First-principles data

amorphous SiO2 surface with an OH density of 4.1 nm⁻², dichlorodimethylsilane adsorbed, 1.45 nm² surface unit cell by optB88-vdW//r2SCAN+rVV10 (remark: not checked against measurements; one patch of a glass that a learned potential made; the slab has a lower form) => molecular adsorption energy (negative if bound) -0.99 eV
bare Ru(0001), HfI4 adsorbed on a full inhibitor layer of butanethiol (bound by BuSH → C4H9S* + ½ H2; 5.7 per nm²), less one molecule per cell,, 1.57 nm² cell by rev-vdW-DF2//r2SCAN+rVV10 (remark: not checked against measurements; it binds more strongly between the inhibitors) => molecular adsorption energy (negative if bound) -0.64 eV
bare TiN(100), MoO2Cl2 adsorbed on a full inhibitor layer of bis(dimethylamino)dimethylsilane (bound by SiMe2(NMe2)2 → SiC4H12N* + C2H6N*; 1.1 per nm²), 1.78 nm² cell by optB88-vdW//r2SCAN+rVV10 (remark: not checked against measurements) => molecular adsorption energy (negative if bound) -3.66 eV
clean tungsten (110) surface, H2O adsorbed on a full inhibitor layer of ethanol (bound by EtOH → C2H5O* + ½ H2; 6.7 per nm²), 1.48 nm² surface unit cell by optB88-vdW//r2SCAN+rVV10 (remark: r2SCAN+rVV10 missed its lab check on layers' densities and losses; includes a rearrangement of the surface) => molecular adsorption energy (negative if bound) -0.37 eV
clean molybdenum (110) surface, 1-octanethiol adsorbed, 1.54 nm² surface unit cell by optB88-vdW//r2SCAN+rVV10 (remark: not checked against measurements) => molecular adsorption energy (negative if bound) -2.32 eV
non-crystalline Si3N4 with 4.3 surface NH2 and 4.3 surface NH per square nanometer, HfCl4 adsorbed on a full inhibitor layer of benzenethiol (bound by PhSH + NH2* → C6H5S* + NH3; 3.4 per nm²), 1.16 nm² surface unit cell by optB88-vdW//r2SCAN+rVV10 (remark: not checked against measurements; one patch of a glass that a learned potential made; the slab has a lower form) => molecular adsorption energy (negative if bound) -0.59 eV
bare Cu(111), tetrakis(ethylmethylamido)hafnium adsorbed on a full inhibitor layer of pyridine (bound by pyridine → C5H4N* + ½ H2; 4.7 per nm²), 1.48 nm² cell by r2SCAN+rVV10 (remark: not checked against measurements) => molecular adsorption energy (negative if bound) -0.74 eV
amorphous HfO2 with 6.7 OH per nm², HfI4 adsorbed on a full inhibitor layer of acetic acid (bound by AcOH + OH* → C2H3O2* + H2O; 6.7 per nm²), 1.19 nm² cell by optB88-vdW//r2SCAN+rVV10 (remark: not checked against measurements; one patch of a glass that a learned potential made) => molecular adsorption energy (negative if bound) -1.67 eV
amorphous Al2O3 with 7.2 OH per nm², pentakis(dimethylamido)tantalum adsorbed, 1.11 nm² cell by HSE06-D3(BJ)//r2SCAN+rVV10 (remark: not checked against measurements; crowded by its periodic images; includes a rearrangement of the surface; one patch of a glass that a learned potential made; the slab has a lower form) => molecular adsorption energy (negative if bound) -1.68 eV